Crystal & Space group & System & Method & Remark & Result \\
\hline
4H-CSi & - & substitutional sulfur on the carbon site, 4H phase, defect on the C h site, charge state +2, without free-carrier scattering, orientationally averaged & r²SCAN + T-matrix and Boltzmann transport & this method missed its lab check on dopants that give free carriers; the defect's scattering is probably a little low & critical defect concentration for a 10% drop in κ$_{L}$ at 300 K 1.2e+19 cm⁻³; critical defect concentration for a 50% drop in κ$_{L}$ at 300 K 3.1e+20 cm⁻³ \\
InP & - & phosphorus vacancies, defects of charge +1, ignoring scattering from mobile carriers & r²SCAN + T-matrix and Boltzmann transport & this method missed its lab check on dopants that give free carriers; the defect's scattering is probably a little low; a lower structure may have been missed; this charge state may not be the stable one & critical defect concentration for a 10% drop in κ$_{L}$ at 300 K 5.7e+17 cm⁻³; critical defect concentration for a 50% drop in κ$_{L}$ at 300 K 1.1e+19 cm⁻³ \\
AsGa & - & substitutional molybdenum on the gallium site, q = +1, 2S = 2, no scattering by free electrons or holes & r²SCAN + T-matrix and Boltzmann transport & this method missed its lab check on dopants that give free carriers; the defect's scattering is probably a little low; leaves out scattering by the defect's spin or reorientation & critical defect concentration for a 10% drop in κ$_{L}$ at 300 K 3.1e+19 cm⁻³; critical defect concentration for a 50% drop in κ$_{L}$ at 300 K 4.4e+20 cm⁻³ \\
α-Al$_{2}$O$_{3}$ & R$\bar{3}$c, no. 167 & substitutional beryllium on the aluminum site, q = +3, Be displaced from the lattice site, without electron-phonon scattering, isotropic average & PBEsol (partly with r²SCAN force constants) + T-matrix and Boltzmann transport & the same calculation in r2SCAN missed its lab check on dopants that give free carriers; the defect's scattering is probably a little low & critical defect concentration for a 10% drop in κ$_{L}$ at 300 K 2.6e+19 cm⁻³; critical defect concentration for a 50% drop in κ$_{L}$ at 300 K 3.8e+20 cm⁻³ \\
C & Fd$\bar{3}$m, no. 227 & chlorine on a lattice site, defects of charge +1, ignoring scattering from mobile carriers & PBEsol (partly with r²SCAN force constants) + T-matrix and Boltzmann transport & the same calculation in r2SCAN missed its lab check on dopants that give free carriers; from a small supercell, whose images affect the defect strongly; the force constants are rough & critical defect concentration for a 10% drop in κ$_{L}$ at 300 K 9.5e+17 cm⁻³; critical defect concentration for a 50% drop in κ$_{L}$ at 300 K 1.4e+19 cm⁻³ \\
cubic In$_{2}$O$_{3}$ & - & indium vacancies, In position of site symmetry C2, defect charge -3, electron-phonon scattering not included & HSE06 (partly with r²SCAN force constants) + T-matrix and Boltzmann transport & the same calculation in r2SCAN missed its lab check on dopants that give free carriers; the defect's scattering is probably a little low; the change in the bonds probably reaches beyond the atoms calculated; a lower structure may have been missed; this charge state may not be the stable one & critical defect concentration for a 10% drop in κ$_{L}$ at 300 K 3.3e+19 cm⁻³; critical defect concentration for a 50% drop in κ$_{L}$ at 300 K 5.4e+20 cm⁻³ \\
AlN & - & substitutional boron on the aluminum site, charge state 0, orientational average & r²SCAN + T-matrix and Boltzmann transport & this method missed its lab check & critical defect concentration for a 10% drop in κ$_{L}$ at 300 K 2.9e+19 cm⁻³; critical defect concentration for a 50% drop in κ$_{L}$ at 300 K 4.9e+20 cm⁻³ \\
GaInO$_{4}$Zn & R3m, no. 160 & interstitial lithium atom, modeled as ordered, net charge +1 per defect, ignoring phonon scattering by free carriers, mean over all directions & r²SCAN + T-matrix and Boltzmann transport & this method missed its lab check on dopants that give free carriers; the defect's scattering is probably a little low; the real, disordered material conducts heat much less well & critical defect concentration for a 10% drop in κ$_{L}$ at 300 K 7.1e+19 cm⁻³ \\